1. Ca2Pt2Si in C2/c, #15: r2SCAN+rVV10 elongation ratio of the Wulff shape 1.04, flatness of the equilibrium crystal habit 1.08, Wulff area ratio A_{hkl}/A_total for the dominant form 20 %, Wulff-averaged surface energy 1.22 J m-2, formation energy of a 5 nm nanoparticle -0.863 eV/atom, equilibrium morphology sphericity 0.96
2. YTa3N6 in P21/m, Mo on Y's site: the study of a defect in HSE06 (with r2SCAN's lattice and size correction) HSE06 depth of the defect's deepest level from the nearer band edge 0.14 eV